triclinic Mg2Fe3Si3N8 (space group P1, No. 1), double counting: fixed, bands: r2scan, kelvin: 600 by r2SCAN+DMFT at 600 K with a fixed double counting, paramagnetic, with an assumed rate for phonons -> DMFT-calculated specific electrical resistance at 600 K 2770 μΩ cm, paramagnetic DMFT Seebeck coefficient at 600 K -20 uV/K
L10 CoNi, double counting: fixed, bands: r2scan, kelvin: 600 by r2SCAN+DMFT at 600 K with a fixed double counting, paramagnetic, with an assumed rate for phonons -> DMFT-calculated specific electrical resistance at 600 K 30 μΩ cm
MnCo2Al3 (space group P4/mmm), double counting: fixed, bands: r2scan, kelvin: 600 by r2SCAN+DMFT at 600 K with a fixed double counting, paramagnetic, with an assumed rate for phonons -> DMFT-calculated specific electrical resistance at 600 K 158 μΩ cm, thermopower at 600 K from DMFT -18 uV/K
orthorhombic ThMnB4 (space group Pbam, No. 55), double counting: fixed, bands: r2scan, kelvin: 600 by r2SCAN+DMFT at 600 K with a fixed double counting, paramagnetic, with an assumed rate for phonons (remark: with mostly assumed scattering) -> DMFT-calculated specific electrical resistance at 600 K 137 μΩ cm
rhombohedral Ba2Sr2NiCrOs2O12 (space group R-3m, No. 166), double counting: following, bands: r2scan, kelvin: 600 by r2SCAN+DMFT at 600 K, paramagnetic, with an assumed rate for phonons (remark: with mostly assumed scattering) -> DMFT-calculated specific electrical resistance at 600 K 191 μΩ cm, thermopower at 600 K from DMFT -13 uV/K
D03 FeCo3 by r2SCAN+DMFT at 600 K with a fixed double counting, paramagnetic, with an assumed rate for phonons -> DMFT-calculated specific electrical resistance at 600 K 56 μΩ cm, paramagnetic DMFT Seebeck coefficient at 600 K 4 uV/K
orthorhombic CsK2Fe8Te8 (space group Immm, No. 71), double counting: fixed, bands: r2scan, kelvin: 600 by r2SCAN+DMFT at 600 K with a fixed double counting, paramagnetic, with an assumed rate for phonons -> DMFT-calculated specific electrical resistance at 600 K 1124 μΩ cm, paramagnetic DMFT Seebeck coefficient at 600 K -8 uV/K
Fe2BeAs2 (space group P21/m), double counting: fixed, bands: r2scan, kelvin: 600 by r2SCAN+DMFT at 600 K with a fixed double counting, paramagnetic, with an assumed rate for phonons -> DMFT-calculated specific electrical resistance at 600 K 341 μΩ cm, thermopower at 600 K from DMFT -9 uV/K
FeSi (space group Pm-3m), double counting: fixed, bands: r2scan, kelvin: 600 by r2SCAN+DMFT at 600 K with a fixed double counting, paramagnetic, with an assumed rate for phonons (remark: with mostly assumed scattering) -> DMFT-calculated specific electrical resistance at 600 K 69 μΩ cm
tetragonal Gd2MnN2 (space group I4/mmm, No. 139), double counting: following, bands: r2scan, kelvin: 600 by r2SCAN+DMFT at 600 K, paramagnetic, with an assumed rate for phonons -> DMFT-calculated specific electrical resistance at 600 K 171 μΩ cm, thermopower at 600 K from DMFT 18 uV/K
V2Mn5Co2Al3 (space group I4mm) by r2SCAN+DMFT at 600 K with a fixed double counting, paramagnetic, with an assumed rate for phonons -> DMFT-calculated specific electrical resistance at 600 K 196 μΩ cm, thermopower at 600 K from DMFT 12 uV/K
orthorhombic Mn2FeAl (space group Imm2, No. 44) by r2SCAN+DMFT at 600 K with a fixed double counting, paramagnetic, with an assumed rate for phonons -> DMFT-calculated specific electrical resistance at 600 K 149 μΩ cm, paramagnetic DMFT Seebeck coefficient at 600 K -1 uV/K
CoMoN2 (space group P63/mmc), double counting: following, bands: r2scan, kelvin: 600 by r2SCAN+DMFT at 600 K, paramagnetic, with an assumed rate for phonons (remark: with mostly assumed scattering) -> DMFT-calculated specific electrical resistance at 600 K 111 μΩ cm, thermopower at 600 K from DMFT 0.0 uV/K
full-Heusler Co2MnSn, double counting: fixed, bands: r2scan, kelvin: 600 by r2SCAN+DMFT at 600 K with a fixed double counting, paramagnetic, with an assumed rate for phonons -> DMFT-calculated specific electrical resistance at 600 K 176 μΩ cm
tetragonal La2FeN2 (space group I4/mmm, No. 139), double counting: following, bands: r2scan, kelvin: 600 by r2SCAN+DMFT at 600 K, paramagnetic, with an assumed rate for phonons -> DMFT-calculated specific electrical resistance at 600 K 136 μΩ cm, thermopower at 600 K from DMFT 8 uV/K
YFe3 (space group R-3m), double counting: fixed, bands: r2scan, kelvin: 600 by r2SCAN+DMFT at 600 K with a fixed double counting, paramagnetic, with an assumed rate for phonons -> DMFT-calculated specific electrical resistance at 600 K 116 μΩ cm
FeCoNiGa (space group F-43m), double counting: fixed, bands: r2scan, kelvin: 600 by r2SCAN+DMFT at 600 K with a fixed double counting, paramagnetic, with an assumed rate for phonons -> DMFT-calculated specific electrical resistance at 600 K 170 μΩ cm, thermopower at 600 K from DMFT -26 uV/K
Mn3Fe3Si2 (space group R3m) by r2SCAN+DMFT at 600 K with a fixed double counting, paramagnetic, with an assumed rate for phonons -> DMFT-calculated specific electrical resistance at 600 K 158 μΩ cm, paramagnetic DMFT Seebeck coefficient at 600 K -9 uV/K
orthorhombic Fe3Te (space group Pmmn, No. 59), double counting: fixed, bands: r2scan, kelvin: 600 by r2SCAN+DMFT at 600 K with a fixed double counting, paramagnetic, with an assumed rate for phonons -> DMFT-calculated specific electrical resistance at 600 K 185 μΩ cm, paramagnetic DMFT Seebeck coefficient at 600 K -2 uV/K
CoZn (space group P4/mmm), double counting: fixed, bands: r2scan, kelvin: 600 by r2SCAN+DMFT at 600 K with a fixed double counting, paramagnetic, with an assumed rate for phonons -> DMFT-calculated specific electrical resistance at 600 K 45 μΩ cm
MgFe2As2 (space group P-4m2), double counting: fixed, bands: r2scan, kelvin: 600 by r2SCAN+DMFT at 600 K with a fixed double counting, paramagnetic, with an assumed rate for phonons -> DMFT-calculated specific electrical resistance at 600 K 356 μΩ cm
cubic Fe5O8 (space group F-43m, No. 216), double counting: following, bands: pbesol, kelvin: 600 by PBEsol+DMFT at 600 K, paramagnetic, with an assumed rate for phonons -> DMFT-calculated specific electrical resistance at 600 K 579 μΩ cm, thermopower at 600 K from DMFT 96 uV/K
orthorhombic Mg2MnCu3Sb2As (space group Imm2, No. 44), double counting: fixed, bands: r2scan, kelvin: 600 by r2SCAN+DMFT at 600 K with a fixed double counting, paramagnetic, with an assumed rate for phonons -> DMFT-calculated specific electrical resistance at 600 K 356 μΩ cm
Ta2Co21B6 (space group Fm-3m), double counting: fixed, bands: r2scan, kelvin: 600 by r2SCAN+DMFT at 600 K with a fixed double counting, paramagnetic, with an assumed rate for phonons -> DMFT-calculated specific electrical resistance at 600 K 88 μΩ cm
monoclinic Co5Pt2 (space group C2/m, No. 12) by r2SCAN+DMFT at 600 K with a fixed double counting, paramagnetic, with an assumed rate for phonons -> DMFT-calculated specific electrical resistance at 600 K 27 μΩ cm
CrCoGa2 (space group P21/c), double counting: fixed, bands: r2scan, kelvin: 600 by r2SCAN+DMFT at 600 K with a fixed double counting, paramagnetic, with an assumed rate for phonons -> DMFT-calculated specific electrical resistance at 600 K 168 μΩ cm, thermopower at 600 K from DMFT -4 uV/K
Nb3MnFe4Sb4 (space group P-43m), double counting: fixed, bands: r2scan, kelvin: 600 by r2SCAN+DMFT at 600 K with a fixed double counting, paramagnetic, with an assumed rate for phonons -> DMFT-calculated specific electrical resistance at 600 K 1791 μΩ cm
trigonal Fe10Co3Si11 (space group P3, No. 143), double counting: fixed, bands: r2scan, kelvin: 600 by r2SCAN+DMFT at 600 K with a fixed double counting, paramagnetic, with an assumed rate for phonons -> DMFT-calculated specific electrical resistance at 600 K 310 μΩ cm, paramagnetic DMFT Seebeck coefficient at 600 K 5 uV/K
LaCoN (space group P42/mmc), double counting: following, bands: r2scan, kelvin: 600 by r2SCAN+DMFT at 600 K, paramagnetic, with an assumed rate for phonons (remark: with mostly assumed scattering) -> DMFT-calculated specific electrical resistance at 600 K 84 μΩ cm
Sc4Co2Cd2In3 (space group P2/m) by r2SCAN+DMFT at 600 K with a fixed double counting, paramagnetic, with an assumed rate for phonons (remark: with mostly assumed scattering) -> DMFT-calculated specific electrical resistance at 600 K 44 μΩ cm, paramagnetic DMFT Seebeck coefficient at 600 K -4 uV/K
CoPt2 (space group Immm), double counting: fixed, bands: r2scan, kelvin: 600 by r2SCAN+DMFT at 600 K with a fixed double counting, paramagnetic, with an assumed rate for phonons -> DMFT-calculated specific electrical resistance at 600 K 29 μΩ cm
pyrochlore Pb4Ru4O13, double counting: following, bands: r2scan, kelvin: 600 by r2SCAN+DMFT at 600 K, paramagnetic, with an assumed rate for phonons -> DMFT-calculated specific electrical resistance at 600 K 123 μΩ cm